Simulation summary

MgO (magnesium monoxide), Pt incorporated on the Mg sublattice, charge 0, spin 1, about Oh symmetry, nucleus: Mg with 6 O at 2.02 to 2.11 Å, 4.25 Å from the atom with the most spin, mean of 6 alike / r2SCAN on HSE06 geometries / C<sub>Q</sub>(²⁵Mg) -3.39 MHz / ∫(ρ↑ − ρ↓) dV over the atom's Voronoi cell 0.009 electrons
alpha-Al2O3 [R-3c], C on Al's site next to Mg on Al's site, charge +2, spin 1, about C1 symmetry, nucleus: Mg with 6 O at 1.94 to 2.25 Å, part of the defect, 1.97 Å from the atom with the most spin / PBEsol on HSE06 geometries (remark: the sign means little, as η is near 1) / C<sub>Q</sub>(²⁵Mg) 6.49 MHz
ordered Hf<sub>0.5</sub>Zr<sub>0.5</sub>O<sub>2</sub> [No. 7], Mg incorporated on the Hf sublattice complexed with Ta incorporated on the Hf sublattice, polar orthorhombic phase, Hf and Zr in alternate (001) planes, charge 0, spin 1/2, about C1 symmetry, nucleus: Mg with 6 O at 2.08 to 2.29 Å, part of the defect, 2.1 Å from the atom with the most spin / PBEsol on HSE06 geometries / C<sub>Q</sub>(²⁵Mg) 4.64 MHz / ∫(ρ↑ − ρ↓) dV over the atom's Voronoi cell -0.004 electrons
GaAs (gallium monoarsenide), Mg incorporated on the Ga sublattice complexed with interstitial H, charge -1, spin 1/2, about Cs symmetry, nucleus: Mg with 1 H at 2.08 Å and 4 As at 2.53 to 2.58 Å, part of the defect, 2.08 Å from the atom with the most spin / DD-PBE0 on HSE06 geometries (remark: this charge is never the stable one; not fully relaxed) / C<sub>Q</sub>(²⁵Mg) 4.36 MHz / ∫(ρ↑ − ρ↓) dV over the atom's Voronoi cell 0.026 electrons
wurtzite AlN [P63mc], Mg on Al's site next to Ti on Al's site, charge +1, spin 1/2, about Cs symmetry, nucleus: Mg with 4 N at 1.98 to 2.21 Å, part of the defect, 2.21 Å from the atom with the most spin / HSE06 / C<sub>Q</sub>(²⁵Mg) 19.7 MHz / EFG asymmetry (V<sub>xx</sub> − V<sub>yy</sub>)/V<sub>zz</sub> 0.38 / ∫(ρ↑ − ρ↓) dV over the atom's Voronoi cell 0.027 electrons / s-orbital spin population in the atom's PAW sphere -0.003 electrons / site-projected net spin of p character (PAW sphere) 0.008 electrons / d-projected spin magnetization within the atom's PAW sphere 0.005 electrons
c-boron nitride, Be incorporated on the B sublattice complexed with Mg incorporated on the B sublattice, charge -1, spin 1/2, about Cs symmetry, nucleus: Mg with 4 N at 1.82 to 1.85 Å, part of the defect, 1.85 Å from the atom with the most spin / HSE06 / C<sub>Q</sub>(²⁵Mg) 13.7 MHz / EFG asymmetry (V<sub>xx</sub> − V<sub>yy</sub>)/V<sub>zz</sub> 0.34 / ∫(ρ↑ − ρ↓) dV over the atom's Voronoi cell 0.034 electrons / site-projected net spin of p character (PAW sphere) 0.019 electrons / d-projected spin magnetization within the atom's PAW sphere 0.011 electrons
4H-carborundum [No. 186], Mg incorporated on the Si sublattice complexed with N incorporated on the C sublattice, 4H polytype, charge +1, spin 1, on the hexagonal site of C and the quasi-cubic site of Si, about Cs symmetry, nucleus: Mg with 1 N at 2.04 Å and 3 C at 2.13 to 2.14 Å, part of the defect, 2.13 Å from the atom with the most spin / r2SCAN on HSE06 geometries / C<sub>Q</sub>(²⁵Mg) -7.32 MHz / ∫(ρ↑ − ρ↓) dV over the atom's Voronoi cell 0.091 electrons
monoclinic zirconium(IV) oxide, Mg incorporated on the Zr sublattice complexed with Ta incorporated on the Zr sublattice, charge 0, spin 1/2, about C1 symmetry, nucleus: Mg with 6 O at 2.08 to 2.24 Å, part of the defect, 2.18 Å from the atom with the most spin / DD-PBE0 on HSE06 geometries (remark: this charge is never the stable one; the sign means little, as η is near 1) / C<sub>Q</sub>(²⁵Mg) -4.64 MHz